First-principles data

Hf4RhCu (P4/mmm), neutral Rh-on-Hf antisite (next to 9 Hf and 4 Rh), 24-atom cell; vdW-DF-C09; N(E) within ~0.4 eV of EF: 0.772 states/eV per atom
Sr4In2N (#141), phosphorus incorporated on the nitrogen sublattice, site fraction 1/4; GGA-PBEsol; N(E) within ~0.4 eV of EF: 0.521 states/eV per atom
Zr3CuAl3Ge2 (#189), silicon incorporated on the germanium sublattice, site fraction 1/6; GGA-PBEsol; N(E) within ~0.4 eV of EF: 0.377 states/eV per atom
Ti4CoBi2 (#15), neutral bismuth-site vacancy, 28 atoms per supercell; GGA-PBEsol (remark: doubtful: it relaxed to a cell whose proportions differ from the given one's by over 8%); N(E) within ~0.4 eV of EF: 1.121 states/eV per atom
Sr3AuSn3 (#2); EV93; N(E) within ~0.4 eV of EF: 0.312 states/eV per atom
Ti3Mn8Al (#156), vanadium incorporated on the titanium sublattice (next to 3 Al, 12 Mn and 1 Ti), site fraction 1/9; LDA; N(E) within ~0.4 eV of EF: 1.190 states/eV per atom
Ta2Co (#140), magnesium incorporated on the cobalt sublattice, site fraction 1/8; r2SCAN+rVV10; N(E) within ~0.4 eV of EF: 0.899 states/eV per atom
TiTaC2 (R-3m); HSE12s; N(E) within ~0.4 eV of EF: 0.208 states/eV per atom